Calculated properties

Within HSE06, Y₂Zn₂Al (space group P4/mbm) is found to have a mean density of states in a window of roughly ±0.2 eV centred on E_F of 0.625 states/eV per atom.
the MgScAu₂ (110) surface (space group Fm3̄m) (slab thickness = 9.3 Å) was studied in r²SCAN, where its mean density of states in a window of roughly ±0.2 eV centred on E_F equals 0.547 states/eV per atom.
Within HSEsol, a (110) film of NbRuRhAl (about 8 Å thick) is found to have a mean density of states in a window of roughly ±0.2 eV centred on E_F of 0.372 states/eV per atom.
A (101̄0) thin film of MoPd₅ (~8 Å thick ({11-20} of the parent hexagonal lattice), outermost Pd replaced by Pt) was studied in WC, where its mean density of states in a window of roughly ±0.2 eV centred on E_F equals 1.114 states/eV per atom.